First-principles data

transition-state theory on r2SCAN+rVV10 predicts that MoCl5 adsorbed on a full inhibitor layer of acetic acid (bound by AcOH + OH* → C2H3O2* + H2O; 5.4 per nm²) on a-Al2O3 slab with 7.2 surface OH per nm² (1.11 nm² of surface per supercell) (remark: not checked against measurements; one patch of a glass that a learned potential made; the reference layer relaxed to a lower form; the slab has a lower form; with estimated vibrations) has an Arrhenius desorption activation energy of the intact molecule at 400 °C of 1.19 eV, a log10 of the desorption prefactor of the molecularly adsorbed species in s⁻¹ at 400 °C of 19.4, a lg(k_des/s⁻¹), molecular desorption, T = 250 °C of 8.0, a lg(k_des/s⁻¹), molecular desorption, T = 400 °C of 10.5 and a lg(k_des/s⁻¹), molecular desorption, T = 550 °C of 12.2.

rev-vdW-DF2//r2SCAN+rVV10 gives the reaction N-H* + Si2Cl6 → N-Si(SiCl3)Cl2* + HCl (first ligand exchange; SiCl3 = trichlorosilyl) on Si(100)-2×1 saturated with coadsorbed NH2 and H (one pair per dimer, all NH2 on one side of the row) (simulation box cross-sectional area: 1.18 nm2) (remark: r2SCAN+rVV10 missed its lab check on barriers) an energy barrier relative to the adsorbed reactants of 0.20 eV, a ΔE‡ relative to separated reactants of -0.53 eV, an activation barrier for the reverse reaction, starting from the adsorbed products of 0.57 eV and a maximum rise in energy from any state to a later one on the full reaction and desorption profile of 0.83 eV.

HSE06 (partly with r2SCAN force constants) + T-matrix and Boltzmann transport predicts that phosphorus-site sulfur in zinc-blende InP (1×10²⁰ cm⁻³ of defects in the +1 charge state, neglecting phonon-carrier scattering) (remark: the same calculation in r2SCAN missed its lab check on dopants that give free carriers; the defect's scattering is probably a little low) has a κ_lat(200 K) of 75.2 W m-1 K-1, a κ_lat(400 K) of 36.8 W m-1 K-1 and a κ_lat(600 K) of 23.2 W m-1 K-1.

PW6B95-D3(BJ)//ωB97X-D3(BJ) gives the reactant complex (RC) of the protolysis SiHCl3(g) + HN(CH3)2(g) → SiHCl2N(CH3)2(g) + HCl(g) (spin-zero state) (remark: not checked against measurements) a relative enthalpy at 298 K (vs. separated reactants) of -27.8 kJ mol⁻¹.

r2SCAN meta-GGA gives an O atom (bonded to 2 In and 2 Zn at 1.95 to 2.24 Å) in amorphous In-Ga-Zn oxide (In:Ga:Zn = 5:1:6) (defect-free, quenched sample 3) (remark: such values missed their lab check; a learned potential made the glass) a ¹⁷O quadrupolar coupling constant C_Q of -1.07 MHz and an asymmetry parameter η of the electric field gradient tensor of 0.47.

r2SCAN+rVV10 gives the reaction Be (adatom) + Ga (top layer) → Be (top layer) + Ga (adatom) (an adatom's exchange into the top layer) on clean GaN (10-10) (slab model with a 1.32 nm² lateral cell) a Bader atomic charge Q(Be) of the reacting atom in the transition-state structure of 1.61 e and a Bader atomic charge Q(Ga) of the reacting atom in the transition-state structure of 0.42 e.

transition-state theory on r2SCAN+rVV10 predicts that tetrakis(dimethylamido)hafnium adsorbed on a full inhibitor layer of isopropanol (bound by iPrOH → C3H7O* + ½ H2; 3.8 per nm²) on pristine Ru(0001) (1.57 nm² of surface per supercell) (remark: not checked against measurements; with estimated vibrations) has a lg(k_des/s⁻¹), molecular desorption, T = 150 °C of 12.8.

r2SCAN+rVV10 on rev-vdW-DF2 geometries gives an ordered monolayer of the carboxylic acid C3H6O2 (R-COOH → RCOO* + H*, R = ethyl, H* on a surface anion) on pristine (-111) facet of monoclinic-phase ZrO2 (remark: not checked against measurements; a small difference, which magnifies errors) a grafting energy per additional molecule between grafting densities of 2.25 and 4.51 nm⁻² (negative = favourable) of -1.7 eV.